{"compound": "K3Ag4O8", "space_group": "Cmmm, No. 65", "method": "r2SCAN", "O p-orbital weight at the Fermi level EF [%]": 81}
{"compound": "AgBaO3", "space_group": "Pm-3m, No. 221", "method": "r2SCAN", "O p-orbital weight at the Fermi level EF [%]": 87}
{"compound": "TlAgSr2O4", "space_group": "Cmmm, No. 65", "method": "r2SCAN", "O p-orbital weight at the Fermi level EF [%]": 64}
{"compound": "K2Cu3O6", "space_group": "C2/m", "method": "r2SCAN", "O p-orbital weight at the Fermi level EF [%]": 72}